DFT results

Task: estimate the GGA-PBE result for a sheet of VO2 (on the lattice of WO2).
Answer: N(E) within ~0.2 eV of E_F 0.491 states/eV per atom, spin polarization near E_F -63.31 % and maximum site-projected spin moment 0.605 μB

Task: estimate the DFT-LDA result for CsCl-type AlRh (pressure: 7.5 GPa).
Answer: N(E) within ~0.2 eV of E_F 0.240 states/eV per atom and mean Fermi speed 6.124 10⁵ m/s

Task: estimate the PBE+SOC result for Mg2HgZnO4 (P4mm) (remark: doubtful).
Answer: N(E) within ~0.2 eV of E_F 0.032 states/eV per atom

Task: estimate the vdW-DF-cx result for a 2D form of Pt2VS6 (at the lattice parameters of VPt2Se6).
Answer: N(E) within ~0.2 eV of E_F 0.438 states/eV per atom, spin polarization near E_F 99.51 % and maximum site-projected spin moment 1.179 μB

Q: What does DFT-LDA give for Au5Sr (P6/mmm, No. 191) (uniaxial strain ε = -1.5% along [0001])?
A: The N(E) within ~0.2 eV of E_F is 0.350 states/eV per atom and the σ_uniaxial (tensile > 0) is -2.249 GPa.

Q: What does GGA-PBE give for RuNiAl2 (P4/mmm) (-2% biaxial strain in the (110) plane)?
A: The N(E) within ~0.2 eV of E_F is 0.344 states/eV per atom and the mean Fermi speed is 5.370 10⁵ m/s.

Task: estimate the GGA-PBEsol result for NiCo3C2 (Pm, No. 6) (+1.2% equibiaxial strain in (001)).
Answer: N(E) within ~0.2 eV of E_F 0.623 states/eV per atom, total energy per atom referenced to zero strain 2.590 meV atom⁻¹ and avg. in-plane stress (+ = tension) 3.837 GPa

Task: estimate the GGA-PBEsol result for BiCuTe2 (R-3m, No. 166).
Answer: N(E) within ~0.2 eV of E_F 0.346 states/eV per atom and mean Fermi speed 7.105 10⁵ m/s

Task: estimate the revPBE result for CuAl2 (P-3m1, No. 164) (uniaxial strain ε = +0.5% along [1-100]).
Answer: N(E) within ~0.2 eV of E_F 0.249 states/eV per atom, mean Fermi speed 10.37 10⁵ m/s, total energy per atom referenced to zero strain 0.135 meV atom⁻¹ and σ_uniaxial (tensile > 0) 0.557 GPa

Q: What does RPBE give for Sn2MnBa (I4/mmm, No. 139)?
A: The N(E) within ~0.2 eV of E_F is 0.786 states/eV per atom and the maximum site-projected spin moment is 3.525 μB.

Task: estimate the r2SCAN+SOC result for AgLiTcCl6 (R3).
Answer: N(E) within ~0.2 eV of E_F 1.124 states/eV per atom

Q: What does PBE+rVV10L give for ReMoSe4 (P-6m2, No. 187) (pressure: 3 GPa)?
A: The N(E) within ~0.2 eV of E_F is 0.488 states/eV per atom.

Task: estimate the DFT-LDA result for Sn2TaS3Se3 (P3m1, No. 156) (pressure: 0.5 GPa).
Answer: N(E) within ~0.2 eV of E_F 0.255 states/eV per atom

Q: What does GGA-PBE give for MoWGe2Si2 (C2/m, No. 12) (-0.75% equibiaxial strain in (010))?
A: The N(E) within ~0.2 eV of E_F is 0.128 states/eV per atom.

Q: What does PW91 give for PtCoO2 (R-3m) (remark: doubtful)?
A: The N(E) within ~0.2 eV of E_F is 0.154 states/eV per atom and the mean Fermi speed is 6.447 10⁵ m/s.

Q: What does GGA-PBE give for fcc Fe (remark: not the ground state; doubtful)?
A: The N(E) within ~0.2 eV of E_F is 1.558 states/eV per atom, the polycrystalline shear modulus in the Voigt-Reuss-Hill approximation is 141.1 GPa, the Hill Young's modulus E_H is 337.4 GPa, the elastic modulus C11 is 311.0 GPa, the elastic modulus C12 is 121.8 GPa and the elastic modulus C44 is 184.4 GPa.
Experimentally, Fe (Fm-3m) has a Young's modulus of 120 GPa (austenite (fcc), 1185 K, dynamic technique), a C11 of 154 GPa (fcc, 1428 K), a C12 of 122 GPa (γ (fcc), single crystal, 1428 K, adiabatic, approximate) and a C44 of 77 GPa (γ (fcc), single crystal, 1428 K, adiabatic, approximate). Experimentally, Fe (α, Im-3m) has a shear modulus of 82 GPa (293 K).